First-principles data

| crystal | space group | case | functional | remark | net spin magnetic moment per cell [μ_B] | maximum local spin moment [μ_B] |
|---|---|---|---|---|---|---|
| Al4CdSb4S | R3m | Se(Sb) defect (site 3 of 4), 1/16 substitution | r2SCAN | doubtful: the moment doesn't fit the electron count, so bands are partly filled on this k-mesh | 0.557 | 0.034 |
| BaTiN2 | P4/nmm | neutral H interstitial, 32-atom cell | r2SCAN | doubtful | 0.185 | 0.023 |
| Ag2ZnSnS3Te | P1 | As substituting for Te, 1 in 4 | r2SCAN | - | 1 | 0.287 |
| SiSTe | P-1 | Al substituting for Si, 1 in 12 | rev-vdW-DF2 | doubtful | 0.248 | 0.044 |
| CdP2 | Pna21 | Fe substituting for Cd, 12.5% Fe | r2SCAN+rVV10 | - | 4 | 3.270 |
| SnCu2Br6 | - | Cu(Sn)^{×} defect in a sheet, supercell of 36 atoms | GAM | - | 1 | 0.342 |
| Sn2SrSe3 | P-3m1 | As(Se) defect (next to 6 Sn), 1/12 substitution | PBEsol | doubtful: the moment doesn't fit the electron count, so bands are partly filled on this k-mesh | 0.610 | 0.055 |
| RuCoSr3O6 | R-3c | Ta(Ru) defect, 1/4 substitution | r2SCAN | - | 17 | 2.586 |
| TiN3Cl3 | P-1 | O(Cl) defect (site 3 of 3), 8.33% O-doped | rVV10 | - | 1 | 0.456 |
| AlFe2Mn | I4/mmm | As(Al) defect, 1/8 substitution | r2SCAN | doubtful: the moment doesn't fit the electron count, so bands are partly filled on this k-mesh | 1.831 | 3.212 |
| Sn2SrTe3 | Pmc21 | Te(Sn)^{×} defect (6-fold site), supercell of 24 atoms | PBEsol | doubtful | 0.346 | 0.083 |
| Al2NP | P3m1 | v(N)^{×} defect (site 2 of 2), supercell of 32 atoms | PBEsol | doubtful | 0.334 | 0.015 |